First-principles data

AuPd₃Ca₄ (No. 123); DFT-r2SCAN; reflectance at a wavelength of 450 nm 54 %; reflectance at a wavelength of 550 nm 66 %; reflectance at a wavelength of 633 nm 74 %; reflectance at a wavelength of 650 nm 75 %
MnCuSe₂ (No. 115); DFT-r2SCAN; reflectance at a wavelength of 450 nm 26 %; reflectance at a wavelength of 550 nm 15 %; reflectance at a wavelength of 633 nm 6 %; reflectance at a wavelength of 650 nm 5 %
NiMgAs (No. 129); DFT-r2SCAN; reflectance at a wavelength of 450 nm 35 %; reflectance at a wavelength of 550 nm 33 %; reflectance at a wavelength of 633 nm 29 %; reflectance at a wavelength of 650 nm 29 %
La3Mg2Ag3In (Amm2); DFT-r2SCAN; reflectance at a wavelength of 450 nm 52 %; reflectance at a wavelength of 550 nm 60 %; reflectance at a wavelength of 633 nm 62 %; reflectance at a wavelength of 650 nm 62 %
V4Cr3Ir (P4/mmm); DFT-r2SCAN; reflectance at a wavelength of 450 nm 61 %; reflectance at a wavelength of 550 nm 58 %; reflectance at a wavelength of 633 nm 56 %; reflectance at a wavelength of 650 nm 56 %
Sr2IrN2 (I4/mmm); DFT-r2SCAN; reflectance at a wavelength of 450 nm 41 %; reflectance at a wavelength of 550 nm 27 %; reflectance at a wavelength of 633 nm 24 %; reflectance at a wavelength of 650 nm 24 %
Ir₂HfScCa (No. 119); DFT-r2SCAN; reflectance at a wavelength of 450 nm 44 %; reflectance at a wavelength of 550 nm 48 %; reflectance at a wavelength of 633 nm 47 %; reflectance at a wavelength of 650 nm 47 %
TaHfCa₂P₄ (No. 10); DFT-r2SCAN; reflectance at a wavelength of 450 nm 31 %; reflectance at a wavelength of 550 nm 37 %; reflectance at a wavelength of 633 nm 43 %; reflectance at a wavelength of 650 nm 43 %
Zr2As5 (Cmcm); r²SCAN+rVV10; reflectance at a wavelength of 450 nm 51 %; reflectance at a wavelength of 550 nm 53 %; reflectance at a wavelength of 633 nm 54 %; reflectance at a wavelength of 650 nm 54 %
ZnAu₂Zr (No. 225); DFT-r2SCAN; reflectance at a wavelength of 450 nm 45 %; reflectance at a wavelength of 550 nm 47 %; reflectance at a wavelength of 633 nm 47 %; reflectance at a wavelength of 650 nm 48 %
LiAg3Ru2O6 (C2/m); DFT-r2SCAN; reflectance at a wavelength of 450 nm 34 %; reflectance at a wavelength of 550 nm 33 %; reflectance at a wavelength of 633 nm 33 %; reflectance at a wavelength of 650 nm 32 %
Mg2NiCu (Fm-3m); DFT-r2SCAN; reflectance at a wavelength of 450 nm 68 %; reflectance at a wavelength of 550 nm 67 %; reflectance at a wavelength of 633 nm 58 %; reflectance at a wavelength of 650 nm 57 %